DFT results

Crystal & System & Theory & Remark & Integrated s spin density within the atom's PAW sphere [electrons] & Atomic p spin population (PAW sphere) [electrons] & l = 2 spin population in the atom's PAW augmentation sphere [electrons] \\
\hline
low-density non-crystalline InGaZnO$_{4}$ (mass density 5.53 g/cm³) & In atom (neighbours O at 2.03, 2.04, 2.06 and 2.09 Å; nearest metal Ga at 3.37 Å; 2.83 Å from the defect) at an O vacancy (charge +1; the missing O was bonded to 3 In and 1 Zn; nearest metals In at 1.9 Å, Zn at 2.2 Å, In at 2.5 Å, In at 2.8 Å and In at 2.9 Å) & HSE06 on r²SCAN geometries & a learned potential made the glass; this form is never the stable one in HSE06 & 0.007 & 0.002 & 0.001 \\